Calculated properties

Calculations on WMn2InB4 (Pmmm) with PBEsol yield an average DOS within approximately ±0.2 eV of the Fermi level of 0.508 states/eV per atom, a spin polarization P close to the Fermi level of -0.69 %, a maximum local spin moment of 1.258 μ_B, an E_MCA (positive: easy axis, negative: easy plane) of 0.007 meV/atom, a uniaxial magnetocrystalline anisotropy constant Ku (positive for easy axis) of 0.120 MJ/m³ and a mL (most magnetic element) of 0.007 μ_B.

Calculations on ordered Hf0.5Ti2.5Ge2 (P4/m) with SCAN yield an average DOS within approximately ±0.2 eV of the Fermi level of 0.785 states/eV per atom.

With PBEsol, we obtain for K2N2Cl (C2/m) (+0.75% uniaxial strain along [100]) an average DOS within approximately ±0.2 eV of the Fermi level of 0.536 states/eV per atom, a strain energy of 0.074 meV/atom and an axial stress under uniaxial loading (tensile positive) of 0.147 GPa.

Calculations on BaZn2Si (P63/mmc) with BEEF-vdW yield an average DOS within approximately ±0.2 eV of the Fermi level of 0.456 states/eV per atom and a ΔE relative to R3m of 13.95 meV/atom.

Calculations on HfTiN (P4/nmm) (on the lattice of HfCrN) with BEEF-vdW yield an average DOS within approximately ±0.2 eV of the Fermi level of 0.755 states/eV per atom.

With AM05, we obtain for Nb5Mo (P4/mmm) (+3.6% shear strain between [001] and [110]) an average DOS within approximately ±0.2 eV of the Fermi level of 1.191 states/eV per atom.

Calculations on La2HfRh4Si3 (P-4m2) (on the lattice of La2HfRh4Ge3) with BEEF-vdW yield an average DOS within approximately ±0.2 eV of the Fermi level of 0.545 states/eV per atom.

Calculations on TaMoRuCo4Rh (Amm2) (+1.5% uniaxial strain along [100]) with HISS yield an average DOS within approximately ±0.2 eV of the Fermi level of 0.358 states/eV per atom.